First-principles data

Calculations on HgGeTe in P3m1 with r2SCAN+rVV10 yield a formation energy of 0.02 eV/atom. With r2SCAN+rVV10, we obtain for CaCu2O2 in I41/amd a formation energy of -1.56 eV/atom.